r²SCAN+rVV10 and r²SCAN gives BaAg2SnSeS3 (P1) a frequency of the most intense IR-active phonon of 349 cm⁻¹, an I_IR of the strongest band of 301 km/mol, an infrared intensity sum of 1794 km/mol and a largest ω_LO among the polar modes of 367 cm⁻¹.
r²SCAN and r²SCAN+rVV10 predicts that HgIn₂Se₄ (I4̄) has a largest ω_LO among the polar modes of 231 cm⁻¹.
r2SCAN meta-GGA predicts that Li2BeF4 (R-3) has an ε_∞ of 1.77, an ionic permittivity of 2.21, a refr. index of 1.33, an optical anisotropy Δn of 0.005, a reflectivity below the band gap of 0.020 and an electronic polarisability of 3.65 Å³ per formula unit. Experiment gives it a refractive index of 1.3 (rhombohedral) and a size of the birefringence of 0.006 (rhombohedral).
r²SCAN+rVV10 and r²SCAN predicts that MgAl₂TeSe₃ (P1) (remark: signs depend on the cell's orientation) has an e21 coefficient of -0.02 C/m2, an e22 coefficient of 0.00 C/m2, an e23 coefficient of -0.01 C/m2, an e24 coefficient of 0.03 C/m2, an e25 coefficient of 0.15 C/m2 and an e26 coefficient of -0.01 C/m2.
r2SCAN meta-GGA gives Gd₃(BO₃)₂F₃ (C2/c) a √⟨u_a²⟩ of Gd at 298 K of 0.074 Å, a root-mean-square displacement of gadolinium atoms along b at 298 K of 0.067 Å, a 298 K rms displacement ⟨u_c²⟩^(1/2) of gadolinium atoms of 0.064 Å, a √⟨u_a²⟩ of B at 298 K of 0.077 Å, a root-mean-square displacement of boron atoms along b at 298 K of 0.074 Å and a 298 K rms displacement ⟨u_c²⟩^(1/2) of boron atoms of 0.065 Å.
r2SCAN meta-GGA predicts that Al₈SbAs₇ (F4̄3m) has a constant-volume temperature coefficient of the bandgap at 300 K of -0.37 meV/K, an electron-phonon zero-point renormalization of the band gap (fixed lattice) of -76 meV and a constant-volume vibrational band-gap renormalisation at 300 K of -152 meV.
HSE06+SOC gives n-type carriers in pyrite-type MgTe₂ a thermoelectric power at 600 K and a carrier density of 1e+18 cm⁻³ of -625 uV/K, a thermoelectric power at 600 K and a carrier density of 1e+19 cm⁻³ of -430 uV/K, a thermoelectric power at 600 K and a carrier density of 1e+20 cm⁻³ of -256 uV/K and a thermoelectric power at 600 K and a carrier density of 1e+21 cm⁻³ of -113 uV/K.
r²SCAN+rVV10 predicts that SbAsF₈ (P2₁/m) (remark: has imaginary modes) has a lowest phonon frequency ω_min (imaginary shown as negative) of -38 cm⁻¹, a phonon cutoff frequency of 739 cm⁻¹ and a highest Γ-point LO phonon wavenumber of 739 cm⁻¹.